β-Si3N4(0001) with F and NH coverages of 6.0 and 6.0 nm⁻², etch step (*N)2(*NH)SiF + HCl(g) → (*N)2SiClF···*NH2 (HCl adding across the Si-N back bond (to *NH)), 1.50 nm² cell; r²SCAN+rVV10; Si-Cl distance at the transition state (a bond that the reaction forms) 2.77 Å; N-H distance at the transition state (a bond that the reaction forms) 1.08 Å; chlorine–hydrogen separation in the transition state for the bond that breaks 1.92 Å
mono-H-terminated Si(100)-(2×1) (one H bonded to each dimer atom), etch step (*Ge)(*Si)(*SiH)SiH + HCl(g) → (*Si)(*SiH)SiHCl + *GeH (HCl breaking the Si-Ge back bond; Ge in place of one of the site's Si neighbours), 1.18 nm² cell; r²SCAN+rVV10; silicon-chlorine distance in the transition-state geometry, for the bond that forms 2.95 Å; germanium-hydrogen distance in the transition-state geometry, for the bond that forms 1.75 Å; interatomic Cl-H distance in the activated complex (bond cleaved by the reaction) 1.94 Å; interatomic Si-Ge distance in the activated complex (bond cleaved by the reaction) 2.80 Å; lower-bound estimate of the imaginary harmonic frequency at the transition state 383 1/cm
H-terminated Si0.5Ge0.5(100)-(2×1) (one H per dimer atom), reaction Si-H* + SiHCl3 → Si-Cl* + SiH2Cl2, 1.22 nm² cell; r²SCAN+rVV10 (remark: one random arrangement of the alloy); Si–Cl separation at the saddle point for the bond that forms 2.41 Å; Si–H separation at the saddle point for the bond that forms 1.60 Å; Si–H separation at the saddle point for the bond that breaks 1.79 Å; lower bound on the imaginary frequency along the reaction coordinate at the transition state 131 1/cm